Task: estimate the vdW-DF2 result for zinc-blende ZnO (+1.6% (110) biaxial strain, out-of-plane dimension fixed).
Answer: E_strain 5.242 meV per atom and average in-plane stress (σ_xx + σ_yy)/2 (tensile > 0) 4.083 GPa

Task: estimate the PET-OMat-S (machine-learned potential) result for CoZnTi4N2 in Amm2, No. 38 (+2.4% biaxial strain parallel to (010)).
Answer: volume per atom 13 Å³/atom

Task: estimate the PBEsol result for Ga2SeTe2 in Cm, No. 8.
Answer: volume per atom 29 Å³/atom

Task: estimate the PBEsol result for Zn3CdMgSe5 in Imm2, No. 44.
Answer: volume per atom 24 Å³/atom

Task: estimate the PBEsol result for RbCs3S2 in P-4m2, No. 115.
Answer: E_f -1.1 eV per atom

Task: estimate the PBE0 result for GaK2O2F in P-3m1, No. 164.
Answer: volume per atom 14 Å³/atom

Task: estimate the LAK result for B5PAsSb3 in R3m (+0.75% biaxial strain in the (10-10) plane).
Answer: calculated lowest direct bandgap 1.374 eV

Task: estimate the mBJ result for ZrTi2HfO8 in Imm2, No. 44.
Answer: calculated bandgap energy 3.4 eV

Task: estimate the PBEsol result for Zn3MgSe3Te in P3m1, No. 156 (+0.5% biaxial strain parallel to (11-20)).
Answer: E_strain 0.367 meV per atom and average in-plane stress (σ_xx + σ_yy)/2 (tensile > 0) 0.477 GPa

Task: estimate the LDA result for SnInAu in P63mc, No. 186.
Answer: volume per atom 23 Å³/atom

Task: estimate the r²SCAN result for InSc3N4 in C2/m, No. 12.
Answer: volume per atom 12 Å³/atom

Q: What does HSE06 give for MgZn2S2Se in I-4m2?
A: The calculated bandgap energy is 3.2 eV.

Q: What does r²SCAN give for AlB4N3P2 in Imm2, No. 44?
A: The frequency of the lowest Γ-point optical mode (negative values denote imaginary frequencies) is 116.2 1/cm.

Q: What does r²SCAN give for RbGeO6I in P312, No. 149 (remark: without LO-TO splitting)?
A: The highest phonon wavenumber at q = 0 (without LO–TO splitting) is 714 1/cm.

Q: What does HSE06+D3 give for CdPSeS2 in C2/m, No. 12 (remark: without LO-TO splitting)?
A: The highest phonon wavenumber at q = 0 (without LO–TO splitting) is 580 1/cm.

Q: What does HLE17 give for Al4GaInSb6 in P3m1, No. 156?
A: The m_h* (harmonic average over directions) is 0.158 m₀.